Computed values

According to DFT-r2SCAN, ordered Cd0.25Mg0.5Zn0.25S0.75Se0.25 (Cm, #8) ((001) in-plane biaxial strain of +2.4%) has a cell length a of 8.300 Å, a lattice constant b of 8.291 Å, a unit-cell edge length c of 5.479 Å, a crystal density of 3.537 g/cm^3, a mean distance to the closest neighbouring atom of 2.432 Å and a minimum first-shell coordination distance d_min of S of 2.376 Å.